DFT results

formula  space group  method  remark  E_form [eV/atom]
Pd2HgNiO4  C2/m  revTPSS  doubtful: it includes the strain energy of another functional's geometry  -0.28
YGaN2  R-3m  PBEsol  doubtful: it includes the strain energy of another functional's geometry  -0.93
NbCrCSi  Pmm2  MACE-MPA-0 (machine-learned potential)  -  -0.06
strontium aluminum zirconium oxide (SrAl₂ZrO₆)  I4̄2m  LDA  doubtful: it includes the strain energy of another functional's geometry  -3.41